DFT results

r2SCAN gives interstitial hydrogen in amorphous indium gallium zinc oxide (In:Ga:Zn = 3:2:1) (remark: a learned potential made the glass; not checked against measurements; some of its traps are shallow in r2SCAN, and may ionise in a larger cell) a standard deviation over sites of the energy as a hydroxyl beside two trapped electrons less that as a hydride (charge -1) of 0.40 eV.